an O vacancy with added 2 H near the interface of amorphous HfO2 on amorphous InGa3Zn2O8, 0.7 Å into the amorphous InGa3Zn2O8 from interface 1 | HISS (remark: one site in one model; not checked against measurements) | binding energy (positive if bound) relative to 2 free H atoms (charge 0 before and after) 3.99 eV
short-circuited stack of SrO-ended SrRuO3(001) bottom electrode, tetragonal P4mm PbTiO3 (001) film and SrO-ended SrMoO3(001) top electrode, 17 cation planes thick, ending in TiO2, cubic perovskite SrRuO3 and cubic perovskite SrMoO3 strained to fit the film, abrupt single-domain model, polarized away from the top interface, reached by spontaneous reversal from the opposite polarity, at the interface that the polarization points away from | r2SCAN+rVV10 (remark: not checked against measurements) | areal density of contacts from the film's Ti to the electrode's Sr 26.6 per nm² | shortest length of contacts from the film's Ti to the electrode's Sr 3.35 Å | mean length of contacts from the film's Ti to the electrode's Sr 3.35 Å | areal density of contacts from the film's Pb to the electrode's Sr 6.6 per nm² | shortest length of contacts from the film's Pb to the electrode's Sr 4.05 Å | mean length of contacts from the film's Pb to the electrode's Sr 4.05 Å
gaseous Al2(C11H21N3Si2)2(Me)2 (C11H21N3Si2 has SMILES C[Si](C)(C)N=c1cccc([N-][Si](C)(C)C)[n-]1), from the crystal, s.g. P21/c, 4 f.u./primitive cell | rev-vdW-DF2 | dipole moment 2.38 D | mean Al-N bond length 1.915 Å | mean Al-C bond length 1.959 Å
pristine (-111) facet of m-ZrO2, N atom (bonded to H, N and C) of intact adsorbed benzotriazole, θ = 0.75 nm⁻² | r2SCAN ΔSCF on r2SCAN+rVV10 geometries (remark: not checked against measurements) | core-level N 1s binding-energy shift (relative to N bonded to H, C and N in gaseous benzotriazole) 0.58 eV | initial-state part of the N 1s shift (relative to N bonded to H, C and N in gaseous benzotriazole) 1.86 eV | final-state (screening) part of the N 1s shift (relative to N bonded to H, C and N in gaseous benzotriazole) -1.28 eV